Computed values

MgPd2Zn10 (Fmmm) by r2SCAN meta-GGA => R at λ = 450 nm 71 %, R at λ = 550 nm 74 %, R at λ = 633 nm 76 %, R at λ = 650 nm 77 %
HfPtZr (Fmmm) by r2SCAN meta-GGA => R at λ = 450 nm 51 %, R at λ = 550 nm 56 %, R at λ = 633 nm 59 %, R at λ = 650 nm 59 %
AuIn4Pd5 (P4/mmm) by r2SCAN meta-GGA => R at λ = 450 nm 43 %, R at λ = 550 nm 52 %, R at λ = 633 nm 66 %, R at λ = 650 nm 68 %
Au4BiGa3La2 (P-4m2) by r2SCAN meta-GGA => R at λ = 450 nm 51 %, R at λ = 550 nm 58 %, R at λ = 633 nm 57 %, R at λ = 650 nm 57 %
TaNiB (Pnma) by r2SCAN meta-GGA => R at λ = 450 nm 47 %, R at λ = 550 nm 54 %, R at λ = 633 nm 56 %, R at λ = 650 nm 57 %
Cu3Ge4Y2Zn (P-4m2) by r2SCAN meta-GGA => R at λ = 450 nm 53 %, R at λ = 550 nm 53 %, R at λ = 633 nm 54 %, R at λ = 650 nm 53 %
NbBeBi (Cmcm) by r2SCAN+rVV10 => R at λ = 450 nm 50 %, R at λ = 550 nm 49 %, R at λ = 633 nm 49 %, R at λ = 650 nm 49 %
C16H8Cl3Cu2N4S4Se4 (P-1) by r2SCAN+rVV10 => R at λ = 450 nm 13 %, R at λ = 550 nm 20 %, R at λ = 633 nm 18 %, R at λ = 650 nm 17 %
MoRuP (P-62m) by r2SCAN meta-GGA => R at λ = 450 nm 53 %, R at λ = 550 nm 59 %, R at λ = 633 nm 59 %, R at λ = 650 nm 60 %
Cu7Si (Fm-3m) by r2SCAN meta-GGA => R at λ = 450 nm 58 %, R at λ = 550 nm 62 %, R at λ = 633 nm 69 %, R at λ = 650 nm 71 %
In8RuY2 (P4/mmm) by r2SCAN meta-GGA => R at λ = 450 nm 63 %, R at λ = 550 nm 64 %, R at λ = 633 nm 63 %, R at λ = 650 nm 63 %
SnTi5 (P-62m) by r2SCAN meta-GGA => R at λ = 450 nm 52 %, R at λ = 550 nm 57 %, R at λ = 633 nm 57 %, R at λ = 650 nm 59 %
Cu6In (R-3) by r2SCAN meta-GGA => R at λ = 450 nm 52 %, R at λ = 550 nm 66 %, R at λ = 633 nm 79 %, R at λ = 650 nm 82 %
Hf3N2Ti (Amm2) by r2SCAN meta-GGA => R at λ = 450 nm 46 %, R at λ = 550 nm 44 %, R at λ = 633 nm 43 %, R at λ = 650 nm 43 %
Pd3S4Y (Pm-3n) by r2SCAN meta-GGA => R at λ = 450 nm 38 %, R at λ = 550 nm 38 %, R at λ = 633 nm 43 %, R at λ = 650 nm 42 %
AlCuGa2Ir2Zr3 (Amm2) by r2SCAN meta-GGA => R at λ = 450 nm 53 %, R at λ = 550 nm 51 %, R at λ = 633 nm 56 %, R at λ = 650 nm 57 %
Au4CaIn2Zn (R-3m) by r2SCAN meta-GGA => R at λ = 450 nm 76 %, R at λ = 550 nm 71 %, R at λ = 633 nm 69 %, R at λ = 650 nm 70 %
As2HfTi (P-3m1) by r2SCAN meta-GGA => R at λ = 450 nm 41 %, R at λ = 550 nm 39 %, R at λ = 633 nm 42 %, R at λ = 650 nm 43 %
Co7Mg4Sb6 (Im-3m) by r2SCAN meta-GGA => R at λ = 450 nm 48 %, R at λ = 550 nm 49 %, R at λ = 633 nm 52 %, R at λ = 650 nm 53 %
EuSn3 (Pm-3m) by r2SCAN meta-GGA => R at λ = 450 nm 75 %, R at λ = 550 nm 79 %, R at λ = 633 nm 77 %, R at λ = 650 nm 77 %
B3NbW (Cmcm) by r2SCAN meta-GGA => R at λ = 450 nm 56 %, R at λ = 550 nm 66 %, R at λ = 633 nm 69 %, R at λ = 650 nm 70 %
AlBaBi2 (Cmcm) by r2SCAN+rVV10 => R at λ = 450 nm 50 %, R at λ = 550 nm 49 %, R at λ = 633 nm 48 %, R at λ = 650 nm 48 %
Cu4InSc (F-43m) by r2SCAN meta-GGA => R at λ = 450 nm 58 %, R at λ = 550 nm 68 %, R at λ = 633 nm 76 %, R at λ = 650 nm 76 %
Mg8RhCu2 (C2/m) by r2SCAN meta-GGA => R at λ = 450 nm 71 %, R at λ = 550 nm 71 %, R at λ = 633 nm 67 %, R at λ = 650 nm 67 %